Q: What does r²SCAN+rVV10 give for CuIn2Ga2Sb2PTe2(001) surface (I-4m2) (remark: may be polar)?
A: The surface energy is 1.00 J/m2.